clean α-quartz SiO2(0001), its surface capped by siloxane (Si-O-Si) bridges, band of the Si-N stretch of N bonded to two C and Si (mixed with the symmetric N-C stretch of CH3 bonded to N; motion of the slab's own bonds; one mode per cell) at the reacting site after the step SiMe3(NMe2) → SiMe3* + NMe2*, supercell cross-section 1.4 nm²; GGA-PBEsol (remark: the product may have lower forms); mean length of the bonds involved in the stretch: 1.725 Å